Simulation summary

Formula  Symmetry  System  Theory  Result
Ga2 In1 P3  P3m1, No. 156  -  PET-MAD-S 1.6+D3(BJ) (machine-learned potential)  formation enthalpy -0.42 eV/atom
Nb1 Sb2 Ta1  Pc, No. 7  -  PET-OMAD-S (machine-learned potential)  volume per atom 20.7 Å³ per atom
Cd1 Hg1 S2  P6$_{3}$mc, No. 186  -  Stillinger-Weber (force field)  bulk modulus B 65 GPa
Fe3Ni  Pm-3m  on the lattice of Fe3Pt  DFT-PBEsol  avg. NN distance r$_{NN}$ 2.599 Å; avg. NN distance at the Ni site (12 neighbors) 2.599 Å
Ca1 F4 Pb1  P4/nmm, No. 129  -  HSE06@PBE  calculated band gap 5.35 eV
PbPdCo2O4  P2/m  +0.75% uniaxial strain along [010]  PET-OMat-S (machine-learned potential)  strain energy E$_{s}$ 0.432 meV per atom; uniaxial stress (tension positive) 1.645 GPa
vacancy-ordered double perovskite Cs2TeCl6  Fm-3m  +1% biaxial strain in the (001) plane  DFT-PBEsol  strain energy E$_{s}$ 0.343 meV per atom; mean in-plane stress (negative in compression) 0.169 GPa
Zr2Si2SO7  Cm  -  SCAN  hole conductivity effective mass (directional harmonic mean) 1.598 m_0
Tl4Ga4S3Se5  P3m1  -  PBE+D3(BJ)  formation enthalpy -0.36 eV/atom
Ba4ICl7  Pm  -  PBE+D3(BJ)  formation enthalpy -2.68 eV/atom
As2 Ni1 O6  P$\bar{3}$1m, No. 162  -  PET-OMat-S (machine-learned potential)  volume per atom 10.2 Å³ per atom
GaAl3O6  R-3  -  SevenNet-l3i5 (machine-learned potential)  volume per atom 9.6 Å³ per atom